Simulation summary

| crystal | space group | case | method | remark | result | lab value |
|---|---|---|---|---|---|---|
| alpha-germanium(II) telluride | R3m | iron-on-germanium substitution (Fe_Ge), 6.25% Fe | DFT (PBEsol) | - | net spin moment of the cell 4 μB; largest spin moment on one atom 3.083 μB | - |
| cubic scandium sesquioxide | Ia-3 | calcium-on-scandium substitution (Ca_Sc) (site 1 of 2), 1 in 16 | DFT (LDA) | - | calculated widest gap near the Fermi level 3.727 eV; calculated gap between filled and empty levels 0.000 eV | undoped Sc2O3 (bixbyite, Ia-3): band gap = 6.3 eV |
| MoSi2-type Ti2Pd | I4/mmm | Zr substituting for Ti, 1 in 18 | DFT (r2SCAN) | - | substitution energy 0.20 eV | - |
| Cu2LaP2 | P4/nmm | - | hybrid DFT (HSE06) | - | density of states within about 0.2 eV of the Fermi level 0.109 states/eV per atom | - |
| Al5Ru6P | Immm | (001) surface plane, 18.8 Å film | HSE12s | - | work function 4.75 eV | - |
| Sr2BaO3 | Immm | (100) surface plane, 5.5 Å film | HISS | - | electron affinity 1.24 eV | - |
| La2SbSe | R-3m | (11-20) surface, 8.9 Å film | DFT (PBEsol) | - | calculated band gap 0.00 eV | - |
| rocksalt hafnium(III) nitride | - | palladium-on-hafnium substitution (Pd_Hf), 1 in 16 | PET-OMAD-S (machine-learned potential) | - | substitution energy 4.47 eV | - |
| In4PdIrBa2 | Amm2 | (010) surface plane, 9.0 Å film | DFT (r2SCAN) | - | surface energy 0.86 J/m² | - |
| IrRu5Nb4 | P-1 | (001) surface plane, 12.2 Å film | r²SCAN-L | - | density of states within about 0.2 eV of the Fermi level 0.850 states/eV per atom | - |
| IrB | Pnma | - | PET-MAD-S 1.6 (machine-learned potential) | - | volume 11.5 Å³ per atom | - |
| calcium monoaluminate (CaAl2O4) | P21/m | sodium-on-aluminum substitution (Na_Al) (site 1 of 2), 1 in 8 | rev-vdW-DF2 | - | calculated widest gap near the Fermi level 4.525 eV; calculated gap between filled and empty levels 0.000 eV | - |
| ZrSnPt2S8 | P3m1 | neutral S vacancy (site 5 of 8), 36-atom cell | hybrid DFT (HSE06) | - | calculated widest gap near the Fermi level 0.411 eV; calculated gap between filled and empty levels 0.411 eV | - |
| AlGaZnS4 | I-4 | bismuth-on-zinc substitution (Bi_Zn), 1 in 5 | PBEsol+D3(BJ) | doubtful: it includes the strain energy of another functional's geometry | substitution energy 3.27 eV | - |
| Pd4Mn | I4/m | (110) surface plane, 4.3 Å film | hybrid DFT (HSE06) | not the ground state | net moment 1.02 μB per atom | - |
| B1 titanium(IV) carbide | - | gadolinium-on-titanium substitution (Gd_Ti), 1 in 16 | DFT (r2SCAN) | - | density of states within about 0.4 eV of the Fermi level 0.157 states/eV per atom; spin polarisation near the Fermi level 0.92 %; net spin moment of the cell 6.87 μB; largest spin moment on one atom 6.841 μB | - |